Nb2N3 in Pnma was studied in DFT-PBE, where its E_f equals -0.91 eV/atom.

Within DFT-PBE, the titanium bismuth antimonide Ti6BiSb in Pm-3, #200 is found to have an E_f of -0.25 eV/atom.

the potassium strontium uranium telluride KSrUTe3 in C2/m, #12 was studied in DFT-PBE, where its E_f equals -1.12 eV/atom.

Within DFT-PBE, the neodymium osmium boride NdOs4B4 in P4_2/n, #86 is found to have an E_f of -0.37 eV/atom.

Within r²SCAN+U, Ni2MgTeO6 in R3, #146 is found to have an E_f of -1.65 eV/atom.

the strontium nickel hydride SrNiH3 in Pm-3m, #221 was studied in DFT (r2SCAN), where its E_f equals -0.46 eV/atom.

the rubidium copper fluoride RbCuF4 in Cmcm, #63 was studied in r²SCAN+rVV10, where its E_f equals -2.20 eV/atom.

ordered Sr0.5Ca0.5PSe3 in P-1, #2 was studied in HSEsol, where its E_f equals -1.07 eV/atom.

RaPaUO6 in P4/nmm was studied in r²SCAN+U, where its E_f equals -3.64 eV/atom.

Within DFT-PBE, La2Au2InBi intermetallic in I-42d, #122 is found to have an E_f of -0.83 eV/atom.

Within r²SCAN+rVV10, the strontium lead hafnium oxide SrPbHf2O6 in R3, #146 is found to have an E_f of -3.28 eV/atom.

perovskite-type cadmium metagermanate was studied in DFT (r2SCAN), where its E_f equals -1.56 eV/atom.

Within r²SCAN+rVV10, ilmenite silver antimonate in R-3, #148 is found to have an E_f of -1.17 eV/atom.

Within r²SCAN+U+rVV10, the cesium manganese chloride Cs3Mn2Cl9 in Cm, #8 is found to have an E_f of -1.79 eV/atom.

the calcium cobalt oxide CaCo2O4 in P2_1/m, #11 was studied in r²SCAN+rVV10, where its E_f equals -1.99 eV/atom.

Within DFT-PBE, Li2EuTe2 in P-3m1 is found to have an E_f of -1.30 eV/atom.

hcp Hf in P63/mmc was studied in DFT-PBE, where its E_f equals 0.00 eV/atom.

Within DFT (r2SCAN), La7Ni2B4C7 in I4/mmm is found to have an E_f of -0.38 eV/atom.

Within DFT (r2SCAN), the lithium nickel vanadium oxide Li2Ni3VO8 in R3m, #160 is found to have an E_f of -1.64 eV/atom.

titanium monohydride (TiH) in R-3m, #166 was studied in DFT (r2SCAN), where its E_f equals -0.36 eV/atom.

Within DFT (r2SCAN), the vanadium manganese boride VMn3B4 in Pm, #6 is found to have an E_f of -0.53 eV/atom.

the strontium osmium phosphide SrOs2P2 in I4/mmm, #139 was studied in r²SCAN+rVV10, where its E_f equals -0.74 eV/atom.

SrB2C6 in P6/mmm, #191 was studied in DFT (r2SCAN), where its E_f equals -0.23 eV/atom.

Within r²SCAN+U, the aluminum molybdenum oxide Al3MoO6 in Pna2_1, #33 is found to have an E_f of -2.97 eV/atom.

Sc2CoNi2Si5 in Ibam was studied in DFT (r2SCAN), where its E_f equals -0.72 eV/atom.

the rubidium gold arsenide RbAu2As in I4_1/amd, #141 was studied in HSEsol, where its E_f equals -0.31 eV/atom.

Within DFT-PBE, KScTe2 in R-3m is found to have an E_f of -1.26 eV/atom.

Zr2Co2PbTe in I-42d was studied in DFT (r2SCAN), where its E_f equals -0.52 eV/atom.

Within rev-vdW-DF2, the titanium rhodium hydride Ti2RhH2 in I4/mmm, #139 is found to have an E_f of -0.59 eV/atom.

Within r²SCAN+rVV10, PdBrCl in I-4, #82 is found to have an E_f of -0.56 eV/atom.

2H-tungsten sulfoselenide was studied in r²SCAN+rVV10, where its E_f equals -0.75 eV/atom.

La4Ce3O10Te2 in I4/mmm was studied in DFT-PBE, where its E_f equals -3.17 eV/atom.